Crystal & Space group & System & Functional & Remark & Result \\
\hline
Ti$_{4}$IrRh$_{3}$As$_{4}$ & P$\bar{4}$3m, no. 215 & - & DFT (r2SCAN) & - & hole effective mass (harmonic mean over directions) 0.520 mₑ; Hill-averaged shear modulus G$_{H}$ 63.28 GPa; Young's modulus E in the Hill approximation 169.3 GPa; c$_{11}$ 235.3 GPa; c$_{12}$ 143.9 GPa \\
Hf$_{2}$ZrSn$_{2}$Se$_{10}$ & P$\bar{3}$m1, no. 164 & - & EV93 & - & hole effective mass (harmonic mean over directions) 0.310 mₑ \\
Ba$_{2}$SrZr$_{2}$HfO$_{9}$ & P$\bar{3}$m1, no. 164 & - & DFT-PBEsol & doubtful & hole effective mass (harmonic mean over directions) 1.217 mₑ \\
tetragonal potassium metaniobate & - & applied [110]–[001] shear of +1.8% & DFT (LDA) & doubtful & hole effective mass (harmonic mean over directions) 1.404 mₑ \\
C14N2H6TeSe & P1 & - & r²SCAN+D4 & doubtful & hole effective mass (harmonic mean over directions) 0.520 mₑ \\
PbSnMgSe$_{3}$ & P2$_{1}$/m, no. 11 & - & DFT (r2SCAN) & - & hole effective mass (harmonic mean over directions) 0.405 mₑ \\
monoclinic disilver carbonate & - & [100] axis strained uniaxially by +0.75% & DFT-PBEsol & doubtful & hole effective mass (harmonic mean over directions) 1.067 mₑ \\
C9H8BrNS & No. 2 & - & TASK & - & hole effective mass (harmonic mean over directions) 2.768 mₑ \\
InAlPSb & P3m1, no. 156 & - & DFT (r2SCAN) & - & hole effective mass (harmonic mean over directions) 0.212 mₑ; Hill-averaged shear modulus G$_{H}$ 32.32 GPa; Young's modulus E in the Hill approximation 82.39 GPa; c$_{11}$ 108.3 GPa; c$_{12}$ 41.55 GPa \\
C$_{26}$H$_{12}$Te$_{8}$ & P$\bar{1}$, no. 2 & - & rVV10 & doubtful & hole effective mass (harmonic mean over directions) 1.209 mₑ \\
Ba3SrGe2O6 & P-3m1 & - & rSCAN & - & hole effective mass (harmonic mean over directions) 1.022 mₑ \\
Na2AlBSe4 & I-4 & - & DFT-PBEsol & - & hole effective mass (harmonic mean over directions) 0.470 mₑ \\
zinc fluorotitanate & P$\bar{3}$1c, no. 163 & - & DFT (r2SCAN) & doubtful & hole effective mass (harmonic mean over directions) 3.492 mₑ \\
C26H12S8 & P-1 & - & HSE06+D3(BJ) & doubtful & hole effective mass (harmonic mean over directions) 1.103 mₑ \\
Sr2SH2 & P-3m1 & - & DFT-PBEsol & - & hole effective mass (harmonic mean over directions) 0.540 mₑ; Hill-averaged shear modulus G$_{H}$ 28.60 GPa; Young's modulus E in the Hill approximation 70.81 GPa; c$_{11}$ 79.48 GPa; c$_{12}$ 23.73 GPa \\
Ca5B3O9F & Cm & - & DFT (LDA) & doubtful & hole effective mass (harmonic mean over directions) 2.971 mₑ \\